According to DFT (PBEsol), NiAs-type baria (P6_3/mmc) (under biaxial strain of -1% in the (10-10) plane) has an energy relative to the unstrained structure of 1.836 meV/atom and a mean in-plane stress σ∥ (positive = tensile) of -1.377 GPa.
According to DFT-LDA, CoPd2Zn (P4mm) (under biaxial strain of +0.75% in the (001) plane) has an atomic volume of 12.8 A^3/atom.
At the DFT (PBEsol) level, rambergite (manganese monosulfide) (+−+− spin arrangement) shows an average nearest-neighbour interatomic distance of 2.397 Å.
At the AM05 level, ScInSi2 (P-3m1) (remark: doubtful: it includes the strain energy of another functional's geometry) shows a formation enthalpy of -0.22 eV/atom.
According to CAM-B3LYP, C4H10N4Se2 (P-1) (under an applied pressure of 4 GPa) has a calculated band gap of 6.99 eV.
At the DFT (PBEsol) level, MnAgIn2Te4 (I-42m) (-3% biaxial strain in the (001) plane) shows an out-of-plane strain ε⊥ for the (001) orientation of 4.461 %.
According to DFT (PBEsol), Sr3NiPtO6 (R-3c) has an atomic volume of 13.2 A^3/atom.
According to DFT (PBEsol), BaSnScNbO6 (R3m) has a formation enthalpy of -2.81 eV/atom.
According to HISS, YB2C (Pmma) (lattice fixed to that of UB2C) has an average DOS within approximately ±0.2 eV of the Fermi level of 0.184 states/eV per atom.
At the DFT (PBEsol) level, Hf2CoRh (P4/mmm) shows an average DOS within approximately ±0.2 eV of the Fermi level of 0.953 states/eV per atom and a ⟨vF⟩ of 4.030 10⁵ m/s.
At the HSE12s level, IrCu5 (R32) shows an average DOS within approximately ±0.2 eV of the Fermi level of 0.281 states/eV per atom.
At the hybrid DFT (HSE06) level, α-quartz silicon(IV) oxide (P3_221) shows a conduction-band effective mass of 0.51 m0. In experiments on SiO2 (amorphous), the electron mass is 0.5 m_e (film, tunnelling effective mass, thermally grown thin oxide, Fowler-Nordheim tunnelling).
At the DFT (r2SCAN) level, Sr2ScTaO6 (P4/mmm) shows a formation enthalpy of -3.46 eV/atom.
According to DFT (r2SCAN), LaLuO3 (lanthanum lutetium oxide) (P3m1) (under biaxial strain of +0.8% in the (11-20) plane) has a lattice parameter along the a axis of 3.781 Å, a length of lattice vector c of 5.996 Å, a ρ_calc of 8.165 g/cm^3, an average nearest-neighbour interatomic distance of 2.292 Å, a shortest bond length from Lu to its first coordination sphere of 2.172 Å and a distance from Lu to its farthest first-shell neighbor of 2.208 Å.
At the hybrid DFT (HSE06) level, ZrTiSn2S8 (C2/m) shows a calculated smallest direct gap of 0.993 eV.
At the r²SCAN+rVV10 level, W2V2STe7 (P3m1) (under biaxial strain of -1% in the (0001) plane) shows an average DOS within approximately ±0.4 eV of the Fermi level of 0.206 states/eV per atom, a spin polarisation near the Fermi level of -11.87 %, a max. atomic spin moment ms of 1.158 Bohr magnetons, an energy relative to the unstrained structure of 2.644 meV/atom and a mean in-plane stress σ∥ (positive = tensile) of -1.635 GPa.